Computed values

a mean-field microkinetic model on rev-vdW-DF2 (worse than guessing on published processes) run on thermal Rh ALD (Rh(C2H4)2(acac) + HCHO) on Rh(111), doses: 10 Pa for 2 s then 100 Pa for 10 s, with 5 s purges, acac: acetylacetonate (remark: this model missed its lab check; the model has no sink for the precursor's carbon, so any that stays limits growth; no growth of Rh, with solid C favoured; that may be false, as this functional puts deposition too far uphill) finished: net Rh growth per cycle at 200 °C = 0.0064 atoms/nm²